{"compound": "NaLaTi₂O₆", "space_group": "P4/mmm", "method": "DFT (PBE)", "remark": "doubtful", "directionally averaged hole effective mass (harmonic mean) [mₑ]": 1.276}
{"compound": "Ba₂AlNbO₆", "space_group": "P4/mmm", "method": "r2SCAN+D3(BJ)-ATM", "remark": "doubtful", "directionally averaged hole effective mass (harmonic mean) [mₑ]": 1.443}
{"compound": "ordered Rb₀.₅K₀.₅LuS₂", "space_group": "C2/m", "method": "DFT (PBE)", "directionally averaged hole effective mass (harmonic mean) [mₑ]": 0.511}
{"compound": "CdSnO₃", "space_group": "R32", "system": "+3% (0001) biaxial strain", "method": "DFT (PBEsol)", "remark": "doubtful", "directionally averaged hole effective mass (harmonic mean) [mₑ]": 2.071, "E_strain [meV/atom]": 20.40}
{"compound": "Ba₃TiO₅", "space_group": "I4/mcm", "system": "-1% (110) biaxial strain", "method": "DFT (PBE)", "remark": "doubtful", "directionally averaged hole effective mass (harmonic mean) [mₑ]": 1.238}
{"compound": "ordered W₀.₂₅Mo₀.₇₅Te₂", "space_group": "Pmm2", "system": "-0.8% (010) biaxial strain", "method": "DFT (LDA)", "remark": "doubtful", "directionally averaged hole effective mass (harmonic mean) [mₑ]": 0.666}
{"compound": "SiO2", "space_group": "Fd-3m", "system": "+3.6% uniaxial strain along [001]", "method": "DFT (r2SCAN)", "remark": "doubtful", "directionally averaged hole effective mass (harmonic mean) [mₑ]": 1.380}
{"compound": "orthorhombic SiSe₂", "method": "PBE+D3(BJ)", "directionally averaged hole effective mass (harmonic mean) [mₑ]": 1.188}
{"compound": "ordered MgS₀.₂₅Se₀.₂₅Te₀.₅", "space_group": "Amm2", "method": "r2SCAN+rVV10", "remark": "doubtful", "directionally averaged hole effective mass (harmonic mean) [mₑ]": 0.528}
{"compound": "cubic double perovskite MgSr₂TeO₆", "method": "DFT (PBEsol)", "remark": "doubtful", "directionally averaged hole effective mass (harmonic mean) [mₑ]": 1.071}
{"compound": "CdNiSi₂O₆", "space_group": "C2/c", "method": "DFT (r2SCAN)", "remark": "doubtful", "directionally averaged hole effective mass (harmonic mean) [mₑ]": 7.098}
{"compound": "ScGa₃O₆", "space_group": "Cm", "method": "DFT (PBEsol)", "remark": "doubtful", "directionally averaged hole effective mass (harmonic mean) [mₑ]": 4.133}
{"compound": "KBiHf₂O₆", "space_group": "Fm3̄m", "method": "r2SCAN+SOC", "remark": "doubtful", "directionally averaged hole effective mass (harmonic mean) [mₑ]": 1.636}
{"compound": "CdInAlO₄", "space_group": "R3m", "method": "DFT (PBEsol)", "directionally averaged hole effective mass (harmonic mean) [mₑ]": 2.540}
{"compound": "ordered Hg₀.₅Zn₀.₅S", "space_group": "P6₃mc", "system": "+0.75% strain applied along the [11̄00] axis", "method": "DFT (r2SCAN)", "directionally averaged hole effective mass (harmonic mean) [mₑ]": 0.281, "E_strain [meV/atom]": 0.219, "uniaxial normal stress (compression negative) [GPa]": 0.466}
{"compound": "Zn7S4Se3", "space_group": "R3m", "method": "mBJ", "directionally averaged hole effective mass (harmonic mean) [mₑ]": 0.576}